| formula | symmetry | theory | result |
|---|---|---|---|
| Ba2CoIr3As4 | C222 | r²SCAN | cell volume per atom 21 Å^3/atom |
| NiPtAl2 | P4/mmm, tetragonal | PBEsol+DMFT | largest screened d-shell local moment in the paramagnetic phase 0.069 μ_B; max. instantaneous d moment 0.947 μ_B; quasiparticle mass enhancement 1/Z 1.131 |